We ran r²SCAN on B4UW [#65] and found that its calculated E_gap is 0.00 eV. When Zr4MnNiP2 [Pm] is calculated with r²SCAN, the calculated E_gap is 0.00 eV. We ran HSE06 on CdMg2S5Zn2 [#119] and found that its calculated E_gap is 3.38 eV. When Se6TiU2 [#12] is calculated with r2SCAN+rVV10, the calculated E_gap is 0.00 eV. We ran HSE06 on BaS2Te [#44] and found that its calculated E_gap is 1.69 eV. When BaPt2Sr [#38] is calculated with r²SCAN, the calculated E_gap is 0.00 eV. We ran r²SCAN on AsCoNi [#129] and found that its calculated E_gap is 0.00 eV. When Ba2Li2O6Pu [#166] is calculated with HSE06, the calculated E_gap is 2.65 eV. We ran r²SCAN on Ni6Zn6Zr [#71] and found that its calculated E_gap is 0.00 eV. When C24H30F8N2O6 [#2] is calculated with HSE06, the calculated E_gap is 5.10 eV. When Cu2ZnTeO6 [C2/c] is calculated with HSE06, the calculated E_gap is 3.16 eV. We ran r2SCAN+rVV10 on Br6Fr2Po [#225] and found that its calculated E_gap is 2.78 eV. We ran HSE06 on NiPa2O6 [Pnnm] and found that its calculated E_gap is 4.54 eV. We ran r²SCAN on InRhZn2 [#119] and found that its calculated E_gap is 0.00 eV. We ran HSE06 on KNaAgF6 [C2] and found that its calculated E_gap is 2.21 eV. When CoNiPd14 [#38] is calculated with r²SCAN, the calculated E_gap is 0.00 eV.